Simulation summary

Cu1 Pd1 Zn2 in Fm-3m, fixed PdCuAl2 cell by GAM → density of states within about 0.2 eV of the Fermi level 0.315 states/eV per atom, mean Fermi velocity 11.16 10⁵ m/s, Drude plasma energy (mean over directions) 8.765 eV, resistivity times mean free path, ρλ (mean over directions) 7.347 10⁻¹⁶ Ω m²
Al1 Ga2 Mo3 Sb3 in Fmm2, biaxially strained by -2.4% in the (100) plane, cell otherwise fixed by r2SCAN meta-GGA → density of states within about 0.2 eV of the Fermi level 0.096 states/eV per atom, energy relative to the unstrained cell 26.71 meV/atom, mean in-plane stress, positive in tension -11.16 GPa
C1 Ga1 Mo2 in R-3m, fixed Cr2GaC cell by OFR2 → density of states within about 0.2 eV of the Fermi level 0.884 states/eV per atom, mean Fermi velocity 3.633 10⁵ m/s
Ni1 Sc3 Zn2 in P4/mmm by MS0 → density of states within about 0.2 eV of the Fermi level 0.670 states/eV per atom
Cr2 V1 in Fd-3m by HSEsol → density of states within about 0.2 eV of the Fermi level 0.706 states/eV per atom
Al1 Co3 V2 in P4/mmm by r2SCAN+rVV10 → density of states within about 0.2 eV of the Fermi level 0.471 states/eV per atom, spin polarisation near the Fermi level 86.60 %, largest spin moment on one atom 1.525 μB
C1 Mo2 Si1 in Pmn2_1 by optB88-vdW → density of states within about 0.2 eV of the Fermi level 0.590 states/eV per atom
Sb1 Te1 Y2 in R3m by mBEEF → density of states within about 0.2 eV of the Fermi level 0.591 states/eV per atom, mean Fermi velocity 3.578 10⁵ m/s